transition-state theory with Eckart tunneling on r²SCAN-D4//ωB97X-D3(BJ) run on the gas-phase protolysis Pt(MeCp)(CH3)3 + N2H4 → Pt(NH2NH)(MeCp)(CH3)2 + CH4 (remark: the same calculation in ωB97M-V missed its lab check on rates) finished: log10(k_∞/cm³ molecule⁻¹ s⁻¹) at 100 °C = -35.8, log10(k_∞/cm³ molecule⁻¹ s⁻¹) at 200 °C = -31.7, log10(k_∞/cm³ molecule⁻¹ s⁻¹) at 300 °C = -28.8, log10(k_∞/cm³ molecule⁻¹ s⁻¹) at 400 °C = -26.7
transition-state theory with Eckart tunneling on ωB97M-V//ωB97X-D3(BJ) run on the gas-phase oxidative addition PtCl2(CO) + NH3 → PtH(NH2)Cl2(CO) (remark: this method missed its lab check on rates; may be far slower at low pressure; the pair may be trapped as a complex) finished: log10(k_∞/cm³ molecule⁻¹ s⁻¹) at 100 °C = -20.7, log10(k_∞/cm³ molecule⁻¹ s⁻¹) at 200 °C = -19.2, log10(k_∞/cm³ molecule⁻¹ s⁻¹) at 300 °C = -18.2, log10(k_∞/cm³ molecule⁻¹ s⁻¹) at 400 °C = -17.4
transition-state theory with Eckart tunneling on r²SCAN-D4//ωB97X-D3(BJ) run on addition MoOCl3(g) + SiH4(g) → Mo(SiH3)(OH)Cl3(g) (remark: not checked against measurements; may be far slower at low pressure) finished: log10(k_∞/cm³ molecule⁻¹ s⁻¹) at 100 °C = -33.6, log10(k_∞/cm³ molecule⁻¹ s⁻¹) at 200 °C = -29.6, log10(k_∞/cm³ molecule⁻¹ s⁻¹) at 300 °C = -26.8, log10(k_∞/cm³ molecule⁻¹ s⁻¹) at 400 °C = -24.8
transition-state theory with Eckart tunneling on CCSD(T)//ωB97X-D3(BJ) run on AlF2 + CH3F abstraction channel of the gas-phase AlF3 + CH3 reaction (remark: this method's rates of abstraction were about tenfold off measurements) finished: log10(k_∞/cm³ molecule⁻¹ s⁻¹) at 100 °C = -42.4, log10(k_∞/cm³ molecule⁻¹ s⁻¹) at 200 °C = -36.0, log10(k_∞/cm³ molecule⁻¹ s⁻¹) at 300 °C = -31.8, log10(k_∞/cm³ molecule⁻¹ s⁻¹) at 400 °C = -28.9
transition-state theory with Eckart tunneling on CCSD(T)//ωB97X-D3(BJ) run on reaction Ga(CH3)3(g) + Si2H6(g) → Ga(SiH3)(CH3)2(g) + SiH3CH3(g) (remark: not checked against measurements; its basis overbinds saddles with such heavy atoms, so the barrier is probably too low) finished: log10(k_∞/cm³ molecule⁻¹ s⁻¹) at 100 °C = -35.0, log10(k_∞/cm³ molecule⁻¹ s⁻¹) at 200 °C = -30.7, log10(k_∞/cm³ molecule⁻¹ s⁻¹) at 300 °C = -27.8, log10(k_∞/cm³ molecule⁻¹ s⁻¹) at 400 °C = -25.8
transition-state theory with Eckart tunneling on PW6B95-D3(BJ)//ωB97X-D3(BJ) run on gas-phase reaction Si(CH3)3(N(CH3)2) + SiH(OSiH3)3 → SiH(CH3)3 + Si(OSiH3)3(N(CH3)2), second reactant: a molecular model of a hydride; surface modeled: silica (remark: not checked against measurements) finished: log10(k_∞/cm³ molecule⁻¹ s⁻¹) at 100 °C = -31.3, log10(k_∞/cm³ molecule⁻¹ s⁻¹) at 200 °C = -28.4, log10(k_∞/cm³ molecule⁻¹ s⁻¹) at 300 °C = -26.4, log10(k_∞/cm³ molecule⁻¹ s⁻¹) at 400 °C = -25.0
transition-state theory with Eckart tunneling on PW6B95-D3(BJ)//ωB97X-D3(BJ) run on the gas-phase protolysis MoCp(CO)2(NO) + CH3OH → Mo(CH3O)(CO)2(NO) + CpH (remark: the same calculation in ωB97M-V missed its lab check on rates) finished: log10(k_∞/cm³ molecule⁻¹ s⁻¹) at 100 °C = -33.5, log10(k_∞/cm³ molecule⁻¹ s⁻¹) at 200 °C = -29.5, log10(k_∞/cm³ molecule⁻¹ s⁻¹) at 300 °C = -26.9, log10(k_∞/cm³ molecule⁻¹ s⁻¹) at 400 °C = -25.0
transition-state theory with Eckart tunneling on ωB97M-V//ωB97X-D3(BJ) run on gas-phase insertion Si(CH3)3(N(CH3)2) + SiF2 → CH3N(CH3)Si(CH3)2SiF2CH3 (remark: this method missed its lab check on rates; may be far slower at low pressure) finished: log10(k_∞/cm³ molecule⁻¹ s⁻¹) at 100 °C = -33.8, log10(k_∞/cm³ molecule⁻¹ s⁻¹) at 200 °C = -30.0, log10(k_∞/cm³ molecule⁻¹ s⁻¹) at 300 °C = -27.6, log10(k_∞/cm³ molecule⁻¹ s⁻¹) at 400 °C = -25.8
transition-state theory with Eckart tunneling on r²SCAN-D4//ωB97X-D3(BJ) run on the gas-phase abstraction HfF4 + CH3 → HfF3 + CH3F (remark: not checked against measurements; strong spin-orbit coupling is left out) finished: log10(k_∞/cm³ molecule⁻¹ s⁻¹) at 100 °C = -38.7, log10(k_∞/cm³ molecule⁻¹ s⁻¹) at 200 °C = -32.9, log10(k_∞/cm³ molecule⁻¹ s⁻¹) at 300 °C = -29.2, log10(k_∞/cm³ molecule⁻¹ s⁻¹) at 400 °C = -26.6
transition-state theory with Eckart tunneling on ωB97M-V//ωB97X-D3(BJ) run on gas-phase reaction CH3CH2OH + cyclo[NHSiH2NHSiH2] → CH3CH2OSiH2NHSiH2NH2, second reactant: a molecular model of a silazane ring of two Si; surface modeled: silicon nitride (remark: not checked against measurements; a structure keeps a stray imaginary mode) finished: log10(k_∞/cm³ molecule⁻¹ s⁻¹) at 100 °C = -19.9, log10(k_∞/cm³ molecule⁻¹ s⁻¹) at 200 °C = -18.9, log10(k_∞/cm³ molecule⁻¹ s⁻¹) at 300 °C = -18.3, log10(k_∞/cm³ molecule⁻¹ s⁻¹) at 400 °C = -17.8
transition-state theory with Eckart tunneling on ωB97M-V//ωB97X-D3(BJ) run on gas-phase reaction Ru(chd)(CO)2 + Si(NH2)(OSiH3)3 → RuH(NHSi(OSiH3)3)(chd)(CO)2, second reactant: a molecular model of an amino group on oxide; surface modeled: silicon oxynitride; chd: 1,3-cyclohexadiene (remark: not checked against measurements; the pair has a much lower bound form, so the molecule may stay on the site instead) finished: log10(k_∞/cm³ molecule⁻¹ s⁻¹) at 100 °C = -25.2, log10(k_∞/cm³ molecule⁻¹ s⁻¹) at 200 °C = -23.7, log10(k_∞/cm³ molecule⁻¹ s⁻¹) at 300 °C = -22.7, log10(k_∞/cm³ molecule⁻¹ s⁻¹) at 400 °C = -21.9
transition-state theory with Eckart tunneling on PW6B95-D3(BJ)//ωB97X-D3(BJ) run on the gas-phase oxidative addition Rh(CH2CHCH2)(CO)2 + CH3CH2I → Rh(CH2CHCH2)(C2H5)I(CO)2 (remark: the same calculation in ωB97M-V missed its lab check on rates; may be far slower at low pressure; backside and radical paths weren't searched) finished: log10(k_∞/cm³ molecule⁻¹ s⁻¹) at 100 °C = -34.6, log10(k_∞/cm³ molecule⁻¹ s⁻¹) at 200 °C = -30.5, log10(k_∞/cm³ molecule⁻¹ s⁻¹) at 300 °C = -27.8, log10(k_∞/cm³ molecule⁻¹ s⁻¹) at 400 °C = -25.9